According to rVV10, In substituting for Fe in epsilon-FeSi (P213) (1 in 16) (remark: doubtful: the moment doesn't fit the electron count, so bands are partly filled on this k-mesh) has a M_tot per cell of 1.415 μ_B and a maximum local spin moment of 0.284 μ_B.